First-principles data

Ni-Au-Cu compound NiAu₄Cu₅ [P4/mmm, No. 123] by PET-OMat-S (machine-learned potential) (remark: without LO-TO splitting) → top zone-centre optical mode 233 cm-1
Ca-Sn-Bi compound CaSn₂Bi₂ [Cmcm, No. 63] by MS-B86bl → N(E) within ~0.4 eV of E_F 0.424 states/eV per atom
Ge₃Mn₄Rh₄Ru₄Si [P4̄3m, No. 215] by PET-OMat-S (machine-learned potential) → cell volume per atom 13.6 Å³/atom
cesium rubidium tin oxide (CsRbSn₂O₃) [R3̄m, No. 166], phosphorus substitutional on oxygen, 1 out of 12 by DFT-HSE06 (remark: doubtful) → net spin magnetic moment per cell 1 μB